DFT results

compound; space group; method; result; measured
trigonal Al2As3In; P3m1; PET-OMAD-S (machine-learned potential); "C44 26.16 GPa; Poisson's ratio from the Hill-averaged bulk and shear moduli 0.290; Vickers hardness predicted by an empirical model 4.596 GPa; longitudinal acoustic velocity (polycrystalline average) 4.817 km s⁻¹; transverse wave speed cT in a polycrystalline solid 2.621 km s⁻¹; θD from the mean sound velocity 299.4 K"; -
trigonal Ge2PbSi; P3m1; PET-OMAD-S (machine-learned potential); C44 18.05 GPa; -
trigonal AlCoNi; P3m1; SevenNet-0 (machine-learned potential); "C44 75.84 GPa; Poisson's ratio from the Hill-averaged bulk and shear moduli 0.340; longitudinal acoustic velocity (polycrystalline average) 5.925 km s⁻¹; transverse wave speed cT in a polycrystalline solid 2.915 km s⁻¹; θD from the mean sound velocity 428.2 K"; -
tetragonal As4Hg2InV; I-4; PET-OMAD-S (machine-learned potential); C44 13.51 GPa; -
tetragonal C3Nb2Ta2; I4/mmm; PET-OMat-S (machine-learned potential); "C44 121.7 GPa; Poisson's ratio from the Hill-averaged bulk and shear moduli 0.270; longitudinal acoustic velocity (polycrystalline average) 6.478 km s⁻¹; transverse wave speed cT in a polycrystalline solid 3.636 km s⁻¹; θD from the mean sound velocity 516.7 K"; -
cubic As4Sn3; P-43m; PBEsol+D3(BJ); "C44 33.24 GPa; Poisson's ratio from the Hill-averaged bulk and shear moduli 0.276; longitudinal acoustic velocity (polycrystalline average) 3.681 km s⁻¹; transverse wave speed cT in a polycrystalline solid 2.049 km s⁻¹; θD from the mean sound velocity 229.9 K"; -
rhombohedral AsCdIZn; R3m; PBEsol+D3; "C44 8.40 GPa; Poisson's ratio from the Hill-averaged bulk and shear moduli 0.346; longitudinal acoustic velocity (polycrystalline average) 3.062 km s⁻¹; transverse wave speed cT in a polycrystalline solid 1.485 km s⁻¹; θD from the mean sound velocity 163.7 K"; -
chalcopyrite ZnSnAs2; I-42d; SevenNet-l3i5 (machine-learned potential); "C44 22.55 GPa; Poisson's ratio from the Hill-averaged bulk and shear moduli 0.340; longitudinal acoustic velocity (polycrystalline average) 3.749 km s⁻¹; transverse wave speed cT in a polycrystalline solid 1.847 km s⁻¹; θD from the mean sound velocity 207.3 K"; transverse speed of sound 2.49 km/s, Debye temperature 271.1 K (extrapolated to 0 K)
trigonal magnesium silicon arsenide (MgSiAs2); P3m1; MACE-MPA-0 (machine-learned potential); "C44 12.74 GPa; Poisson's ratio from the Hill-averaged bulk and shear moduli 0.374; longitudinal acoustic velocity (polycrystalline average) 4.261 km s⁻¹; transverse wave speed cT in a polycrystalline solid 1.910 km s⁻¹; θD from the mean sound velocity 218.7 K"; -
rhombohedral ordered K0.5Na2Li0.5Sb; R-3m; SevenNet-0+D3(BJ) (machine-learned potential); "C44 7.41 GPa; Poisson's ratio from the Hill-averaged bulk and shear moduli 0.315; longitudinal acoustic velocity (polycrystalline average) 3.388 km s⁻¹; transverse wave speed cT in a polycrystalline solid 1.760 km s⁻¹; θD from the mean sound velocity 191.8 K"; -
Zn6Te5S; P31m; Stillinger-Weber (force field); "C44 22.05 GPa; Poisson's ratio from the Hill-averaged bulk and shear moduli 0.332; longitudinal acoustic velocity (polycrystalline average) 4.262 km s⁻¹; transverse wave speed cT in a polycrystalline solid 2.138 km s⁻¹; θD from the mean sound velocity 238.7 K"; -
tetragonal NiRuTiW; P4mm; PET-OMat-S (machine-learned potential); "C44 87.17 GPa; Poisson's ratio from the Hill-averaged bulk and shear moduli 0.336; longitudinal acoustic velocity (polycrystalline average) 5.220 km s⁻¹; transverse wave speed cT in a polycrystalline solid 2.595 km s⁻¹; θD from the mean sound velocity 357.1 K"; -